First-principles data

formula & case & functional & remark & result \\
\hline
amorphous SiO2 with 4.1 OH per nm² & reaction O-H* + Si(nPr)Cl3 → O-Si(nPr)Cl2* + HCl (first ligand exchange), 1.45 nm² cell & RPBE//r²SCAN+rVV10 & r2SCAN+rVV10 missed its lab check on barriers; a higher saddle may lie on the way; one patch of a glass that a learned potential made & activation barrier relative to the adsorbed state 1.02 eV; transition state energy with respect to the isolated reactants 1.44 eV; backward barrier from the adsorbed products 1.36 eV; maximum uphill energy along the full pathway through desorption, from any state to any later one 1.44 eV \\
Si(100)-2×1 with the dangling bond of every dimer atom saturated by one Cl & etch step (*Si)2(*SiCl)CCl + HCl(g) → (*Si)(*SiCl)CHCl + *SiCl (HCl breaking the C-Si back bond; C in place of the reacting Si atom), 1.18 nm² cell & HSE06-D3(BJ)//r²SCAN+rVV10 with a ωB97M-V cluster correction & r2SCAN+rVV10 missed its lab check on barriers; a higher saddle may lie on the way & activation barrier relative to the adsorbed reactants 2.18 eV; barrier height relative to the separated reactants 2.02 eV; reverse barrier height 2.30 eV; effective barrier (largest energy rise from an earlier to a later state along the pathway) 2.18 eV \\
amorphous Si3N4 with 4.3 NH2 and 4.3 NH per nm² & reaction [C5H7O2]* + Mo(PhEt)2 → [C5H7O2]Mo(PhEt)* + PhEt (Mo(PhEt)2 = bis(ethylbenzene)molybdenum) at a full inhibitor layer of acetylacetone (enol) (bound by Hacac + NH2* → C5H7O2* + NH3; 3.4 per nm²), less one molecule per cell,, 1.16 nm² cell & rev-vdW-DF2//r²SCAN+rVV10 & not checked against measurements; crowded by its periodic images; from a constrained structure, not a true saddle; its edge-sharing tetrahedra may be unusually reactive; one patch of a glass that a learned potential made; the slab has a lower form; the top may be a constrained point on the way into the layer & activation energy from the adsorbed state 1.34 eV \\
Si0.5Ge0.5(100)-(2×1) with one F per dimer atom & etch step F2(g) → F (on a further Ge and a further Si) + F (on the site's own Si), with the surface's Ge-Si parted (the first reaction of F2 near the Si-Ge dimer bond of (*Ge)2(*GeF)SiF), at a site where one Ge atom starts bonded to F at 1.74, Si at 2.40, Si at 2.41, Si at 2.46 Å, 1.22 nm² cell & HSE06-D3(BJ)//r²SCAN+rVV10 & r2SCAN+rVV10 missed its lab check on barriers; another bond may react more easily; one random arrangement of the alloy; the saddle may be that of another motion & activation barrier relative to the adsorbed state -0.02 eV; TS energy relative to separated reactants -0.02 eV; activation energy of the reverse reaction 6.59 eV; overall activation energy, taken as the largest climb from any state to a later one 0.00 eV \\